Simulation summary

We ran vdW-DF on the hafnium tantalum selenide Hf2TaSe6 in #164 and found that its formation energy is -1.17 eV/atom. When Os2FeSn intermetallic in #225 is calculated with LDA, the formation energy is 0.46 eV/atom.